Computed values

We ran RPBE on r2SCAN+rVV10 geometries on one zirconium atom on free-standing graphene with a double vacancy whose 4 edge atoms are replaced by oxygen (remark: not checked against measurements; leaving the opening costs more) and found that its penetration barrier through the sheet from the landing site is 1.23 eV.
When the gas-phase dissociation SeH(NHMe) → SeH + NHMe is calculated with r2SCAN-D4//ωB97X-D3(BJ) (remark: not checked against measurements), the bond dissociation energy at 0 K is 2.01 eV.
When a Si atom (bonded to 4 Si at 2.34 to 2.35 Å; 2.6 Å from the defect's centre; 8.8 Å into the Si from the interface) at interstitial H (charge -1; 8.9 Å into the Si from the interface) in a stack of SiO2/Si(001) (model 3) is calculated with PBEsol ΔSCF on HSE06 geometries (remark: atoms' shifts narrowly missed their lab check; one small model of the interface; the frozen core made Si's shifts 12% too large in test molecules), the Si 2p core-level shift (CLS) referenced to the same atom in the defect-free cell is -0.52 eV, the initial-state contribution to the Si 2p core-level shift relative to the same atom without the defect is -0.48 eV and the Si 2p chemical shift due to final-state effects, relative to the same atom in the defect-free system is -0.04 eV.
We ran optB88-vdW//rev-vdW-DF2 on an adlayer of EtCp on Rh(111) (1.01 nm² cell) (remark: not checked against measurements; a forced packing, past saturation) and found that its mean energy of formation per adsorbate from CH4(g) and H2(g) at 4.0 per nm² is 5.90 eV.
We ran r²SCAN on TaAl3 in I4/mmm (D022 structure, in tension along [110], other stresses relaxed) and found that its shortest Ta–Al bond length at peak stress among bonds present in the unstrained crystal is 2.68 Å, its longest Ta-Al distance at maximum stress among pairs that are neighbours in the undeformed lattice is 3.18 Å, its shortest interatomic distance d(Al–Al) at the highest stress for pairs that were neighbours before straining is 2.68 Å and its d_max(Al–Al) at peak stress over the neighbour pairs of the undeformed lattice is 3.18 Å.
We ran ωB97M-V//PBE0-D3(BJ) on the gas-phase reaction HfCl3(NH2) → HfCl2(NH2) + Cl (remark: not checked against measurements) and found that its bond dissociation enthalpy at 298 K is 508.6 kJ mol⁻¹, its reaction free energy at 298 K and 1 bar is 472 kJ mol⁻¹, its reaction free energy at 500 K and 1 bar is 446 kJ mol⁻¹ and its reaction free energy at 700 K and 1 bar is 420 kJ mol⁻¹.
When H⁺ release from [Ru(NH2OH)2(H2O)4]³⁺ to form [Ru(NH2OH)2(OH)(H2O)3]²⁺ in aqueous solution (ligand, in any protonation state: hydroxylamine) is calculated with r2SCAN-D4/SMD//B3LYP-D4 with 12 explicit outer waters (remark: the same calculation in ωB97M-V/SMD missed its lab check; the method's mean absolute error on like measurements is 2.6 log units), the acid ionization constant (pK_a) at 25 °C is 1.0.
When gaseous YH2(OH) (name: dihydrido(hydroxo)yttrium) is calculated with PBE0-D3(BJ)//ωB97X-D3(BJ) (remark: not checked against measurements), the vertical ionization potential is 8.78 eV, the IE_ad (rearranged cation structure) is 6.98 eV, the EA_v is 0.49 eV, the adiabatic electron affinity EA_ad is 0.73 eV and the anion VDE is 0.85 eV.
We ran r2SCAN on HSE06 geometries on silver on a lattice site in Si (charge 0, spin 1/2, about Cs symmetry, nucleus: Si with 4 Si at 2.34 to 2.36 Å, 6.73 Å from the atom with the most spin, mean of 3 alike) (remark: not the lowest state that a search found; not HSE06's ground state; may be spin-contaminated; sensitive to the k-mesh; rough, as it's sensitive to the k-mesh; the isotropic part lacks core polarization) and found that its Fermi-contact hyperfine coupling a for silicon-29 is 20.6 MHz and its axial component b of the ²⁹Si hyperfine tensor (A∥ = a + 2b) is 3.90 MHz.
When one added water molecule (whole or as two hydroxyls) in amorphous In2O3 (at a site beside a void where it rests at charge 0 as two hydroxyls, with O bonded to In at 2.20 Å, In at 2.23 Å, and O bonded to In at 2.20 Å, In at 2.35 Å, In at 2.42 Å) is calculated with HSE06 (remark: a learned potential made the glass; not checked against measurements, and a related check on crystals missed; one site in one model), the energy of two hydroxyls relative to the intact molecule is -0.60 eV.
We ran rev-vdW-DF2 on an adlayer of atomic Mo on Mo/Si-terminated tetragonal MoSi2(110) (1.25 nm² cell) (remark: lies above a mixture of thinner and denser layers in rev-vdW-DF2) and found that its electron work function at a surface coverage of 3.2 nm⁻² is 4.08 eV, its average net Bader charge on each adsorbate at 3.2 nm^-2 is 0.05 e, its electron work function at a surface coverage of 5.6 nm⁻² is 4.14 eV, its average net Bader charge on each adsorbate at 5.6 nm^-2 is 0.03 e, its electron work function at a surface coverage of 7.2 nm⁻² is 4.28 eV and its average net Bader charge on each adsorbate at 7.2 nm^-2 is 0.03 e.
When perovskite-type CdSnO3 (stress-free, space group Pnma, pseudocubic axes a ≤ b ≤ c, single domain at 0 K and fixed strain) is calculated with r2SCAN+rVV10 with PBEsol's Born charges and ε∞, the static relative permittivity along the a axis is 15.2, the static permittivity εb is 15.2 and the static relative permittivity along the c axis is 44.1.
When platinum diffusing by the vacancy mechanism in RuAl in Pm-3m (on Ru's site, paired with a vacancy of Ru) is calculated with r²SCAN (remark: this method missed its lab check), the activation energy of diffusion at a fixed vacancy concentration is 2.19 eV.
We ran HISS + transition-state theory with a kT/h prefactor on a defect-free O site near the amorphous Al2O3/bixbyite In2O3(001) heterointerface (3.0 Å into the amorphous Al2O3 from interface 1, total charge +1, reaction: O-H → H on another O, sought towards the channel's middle) (remark: one path at one site in one model; not checked against measurements) and found that its log10 of the zero-point-energy-corrected forward reaction frequency in Hz (s⁻¹) at 125 °C is 10.9, its log10 of the zero-point-energy-corrected forward reaction frequency in Hz (s⁻¹) at 400 °C is 12.0, its log10 kr (s⁻¹, ZPE-corrected, T = 125 °C) is 4.9 and its log10 kr (s⁻¹, ZPE-corrected, T = 400 °C) is 8.4.
When tetrakis(dimethylamido)titanium adsorbed on methylated amorphous SiO2 with 2.8 Si-CH3/nm² and 1.4 OH/nm² (model of SiOCH) (1.45 nm² cell, gas at 10 Pa) is calculated with transition-state theory on ωB97M-V//r2SCAN+rVV10 (remark: not checked against measurements; one patch of a glass that a learned potential made; the slab may have a lower form), the log10(equilibrium coverage) of the molecularly adsorbed species at 250 °C, as a fraction of sites and with reactions neglected is -7.0.
We ran PBEsol on rescaled r2SCAN geometries on a free-standing (001) slab, 0.64 nm thick, of TiSi2 in Fddd (with a the shortest axis and c the longest, 3 atomic layers, with 5.1 F atoms/nm² adsorbed in an ordered layer on the top face) (remark: this method missed its lab check on elements' work functions) and found that its WF (avg. of top and bottom faces) is 4.92 eV.